Q: What does r2SCAN meta-GGA give for α-Na2Si2O5?
A: The O a-axis RMS displacement at 298 K is 0.114 Å, the root mean square displacement (RMSD) of O along the crystallographic b axis at 298 K is 0.103 Å and the rms displacement of O along c at 298 K is 0.121 Å.

Task: estimate the r2SCAN meta-GGA result for strontium copper oxide (SrCu2O2) (I41/amd) (remark: without LO-TO splitting).
Answer: ω_max(Γ) 609 cm^-1

Task: estimate the r2SCAN+rVV10 result for Hg2GeO4 (Fddd).
Answer: √⟨u²⟩ per Cartesian component for Hg at 0 K 0.036 Å, √⟨u²⟩ per Cartesian component for Ge at 0 K 0.038 Å and √⟨u²⟩ per Cartesian component for O at 0 K 0.063 Å

Task: estimate the r2SCAN meta-GGA result for lanthanum nickel phosphide (La6Ni6P17) (I-43m).
Answer: mean vibrational wavenumber of the La sublattice 104 cm^-1, mean vibrational wavenumber of the Ni sublattice 208 cm^-1 and mean vibrational wavenumber of the P sublattice 298 cm^-1